{"formula": "AlGaLaPt2", "sg": "P4/nmm", "xc": "r2SCAN meta-GGA", "remark": "elastically unstable", "elastic constant (C11) [GPa]": 125, "elastic constant (C12) [GPa]": 109, "elastic constant (C13) [GPa]": 117, "elastic constant (C33) [GPa]": 167, "elastic constant (C44) [GPa]": 49.3, "elastic constant (C66) [GPa]": -24.2}